Relaxed structures from a DFT study of the aqueous cleavage of the Si-O bond of Si(OH)2F-OH by H3PO4 with H3O⁺; 3 further explicit waters, its parts already together

They can include metastable forms and fragments. Learned potentials proposed many of the starting structures.

The reactants' complex (1 F, 15 H, 11 O, 1 P and 1 Si atoms, charge +1, singlet), relaxed in B3LYP-D4 in a continuum of water:
29
pbc="F F F"
O 1.99 1.906 -0.651
Si 1.6 0.81 -1.782
O 2.119 -0.698 -1.536
F 2.371 1.289 -3.105
O -0.015 0.888 -2.035
O 0.1 1.53 1.377
P -1.443 1.504 1.08
O -1.575 2.14 -0.341
O -2.174 2.518 2.039
O -2.061 0.165 1.265
O 1.204 -2.015 0.635
O 1.18 -0.339 2.801
O -1.385 -1.353 -2.556
O -1.291 -1.92 0.012
H 1.418 1.932 0.145
H 1.823 -1.201 -0.732
H -0.506 0.07 -2.32
H -1.623 -1.081 0.503
H -1.007 1.702 -1.051
H -1.856 3.439 2.015
H 2.032 -0.072 3.184
H 1.585 -2.886 0.825
H 1.284 -1.482 1.466
H 0.65 -0.664 3.549
H 0.477 0.813 1.994
H -2.279 -1.223 -2.916
H -0.962 -2.009 -3.135
H -1.352 -1.741 -0.979
H -0.301 -2.021 0.25

The products' complex (1 F, 15 H, 11 O, 1 P and 1 Si atoms, charge +1, singlet), relaxed in B3LYP-D4 in a continuum of water:
29
pbc="F F F"
O -1.053 1.163 -1.196
Si 0.193 1.839 -0.423
O -0.248 2.625 0.906
F 0.891 2.915 -1.376
O 1.981 -1.109 -3.181
O 2.37 -0.778 1.647
P 1.69 -0.772 0.231
O 2.771 -1.217 -0.782
O 1.369 0.731 -0.111
O 0.458 -1.607 0.271
O -1.481 -0.943 1.853
O -0.353 1.062 3.118
O -3.153 0.286 0.398
O -0.64 -1.191 -2.325
H -0.933 0.321 -1.727
H -0.322 2.125 1.76
H 1.002 -1.125 -3.054
H -1.07 -0.209 2.413
H 2.495 -1.162 -1.79
H -2.544 0.675 -0.27
H 2.178 -0.251 -3.591
H -2.206 -0.487 1.262
H -0.742 -1.259 1.231
H -0.812 1.402 3.904
H 0.547 0.841 3.414
H -3.76 -0.286 -0.099
H -0.45 -1.65 -1.48
H 3.196 -0.271 1.741
H -1.374 -1.669 -2.743

An intermediate (1 F, 15 H, 11 O, 1 P and 1 Si atoms, charge +1, singlet), relaxed in B3LYP-D4 in a continuum of water:
29
pbc="F F F"
O -0.088 -1.037 2.029
Si -1.195 0.066 1.425
O -2.162 -0.445 0.138
F -2.384 -0.389 2.561
O -1.238 1.654 1.944
O 2.161 1.901 0.433
P 1.379 0.854 -0.374
O 1.241 1.438 -1.816
O 2.277 -0.416 -0.438
O 0.006 0.55 0.175
O 0.782 3.413 1.835
O -1.014 -1.858 -1.663
O -0.009 -0.221 -3.455
O 0.889 -2.557 -0.007
H -0.403 -1.522 2.807
H -3.017 -0.818 0.404
H -1.859 1.811 2.672
H 1.606 2.582 1.039
H 0.779 0.84 -2.481
H 1.817 -1.313 -0.316
H -0.015 2.827 1.952
H -0.705 0.203 -3.986
H 1.163 3.522 2.721
H -0.251 -2.252 -1.13
H -1.524 -1.264 -0.993
H -0.624 -1.255 -2.376
H 0.583 -0.649 -4.098
H 0.534 -2.229 0.859
H 1.272 -3.436 0.139

An intermediate (1 F, 15 H, 11 O, 1 P and 1 Si atoms, charge +1, singlet), relaxed in B3LYP-D4 in a continuum of water:
29
pbc="F F F"
O 2.115 -0.412 0.802
Si 0.536 -0.201 1.297
O 0.092 1.117 2.239
F 0.744 -1.17 2.663
O -0.685 -1.283 0.775
O 2.396 1.111 -1.301
P 0.914 1.645 -1.178
O 0.852 3.099 -0.817
O 0.198 0.735 -0.159
O 0.251 1.459 -2.579
O -0.034 3.54 1.462
O -1.875 -1.325 -1.405
O -1.421 -3.35 2.078
O 0.047 -1.04 -3.359
H 2.701 -0.909 1.392
H 0.131 0.978 3.198
H -0.968 -2.104 1.325
H 2.593 0.475 -0.554
H 0.326 3.427 0.469
H -1.22 -1.26 -2.142
H -0.207 -1.192 -4.284
H -0.038 2.583 1.847
H -0.956 3.852 1.422
H -2.464 -0.561 -1.514
H -1.183 -1.247 -0.161
H -2.184 -3.771 1.65
H -1.723 -3.135 2.976
H 0.214 0.512 -2.923
H 0.849 -1.57 -3.217

An intermediate (1 F, 15 H, 11 O, 1 P and 1 Si atoms, charge +1, singlet), relaxed in B3LYP-D4 in a continuum of water:
29
pbc="F F F"
O 1.971 -0.165 1.058
Si 0.347 -0.076 1.435
O -0.28 1.238 2.243
F 0.531 -0.981 2.843
O -0.719 -1.278 0.845
O 2.313 1.154 -1.134
P 0.806 1.578 -1.174
O 0.646 3.09 -0.969
O 0.056 0.778 -0.114
O 0.267 1.313 -2.599
O -0.052 3.77 1.311
O -1.733 -1.503 -1.411
O -1.403 -3.339 2.177
O 0.237 -1.163 -3.335
H 2.551 -0.605 1.698
H -0.328 1.14 3.206
H -0.97 -2.11 1.398
H 2.489 0.611 -0.306
H 0.343 3.422 0.006
H -1.05 -1.43 -2.12
H -0.003 -1.331 -4.262
H -0.203 2.887 1.741
H -0.916 4.213 1.302
H -2.37 -0.793 -1.592
H -1.137 -1.319 -0.129
H -0.671 -3.968 2.29
H -2.093 -3.836 1.708
H 0.304 0.351 -2.93
H 1.067 -1.647 -3.186

An intermediate (1 F, 15 H, 11 O, 1 P and 1 Si atoms, charge +1, singlet), relaxed in B3LYP-D4 in a continuum of water:
29
pbc="F F F"
O -0.325 -1.39 1.025
Si -1.166 0.007 0.435
O -1.968 -0.099 -1.02
F -2.503 -0.529 1.314
O -1.073 1.432 1.289
O 2.298 1.978 -0.337
P 1.519 0.931 -1.162
O 1.123 1.561 -2.513
O 2.493 -0.249 -1.462
O 0.315 0.412 -0.412
O 0.813 3.363 1.132
O -1.23 -3.193 2.531
O -0.99 0.587 -3.455
O 2.145 -2.051 0.433
H -0.748 -2.109 1.648
H -2.899 -0.362 -0.957
H -1.767 1.556 1.954
H 1.71 2.617 0.259
H 0.255 1.173 -2.966
H 2.477 -0.976 -0.765
H 0.055 2.729 1.226
H -1.443 0.325 -2.611
H 0.451 4.141 0.678
H 2.215 -2.981 0.157
H -1.626 -2.84 3.345
H -1.939 -3.709 2.11
H -1.56 1.259 -3.863
H 0.63 -1.621 0.789
H 2.739 -1.961 1.198
